- amorphous phase of In-Ga-Zn-O with 4:2:3 cation stoichiometry, O atom (bonded to 2 In and 2 Ga; to 1 In and 2 Ga without the defect; 3.98 Å from the defect) at interstitial H (charge -1; as a hydroxyl; nearest metals In at 2.4 Å, In at 2.5 Å, Ga at 2.9 Å, Ga at 2.9 Å and In at 3.1 Å): r2SCAN meta-GGA (remark: not checked against measurements; a learned potential made the glass; it may ionize in a larger cell; metals trap two of the electrons, and in HSE06 such forms are almost never as stable as charge +1; includes a lasting rearrangement of the glass; without the cell's charged background, about 0.2 eV higher per unit of positive charge; with the core hole its sign may differ) initial-state O 1s binding-energy shift (relative to its element's mean in the defect-free film) 0.20 eV, initial-state O 1s binding-energy shift (relative to the same atom without the defect) 0.59 eV
- one bismuth atom on an unsupported, defect-free monolayer of 1T-SnS2, at the energy maximum along the penetration reaction coordinate: r2SCAN+rVV10 distance from the sheet's mid-plane 0.04 Å, Bader charge of Bi 0.68 e, shortest Bi-S distance 2.77 Å, shortest Bi-Sn distance 2.87 Å, deformation energy of the sheet 4.41 eV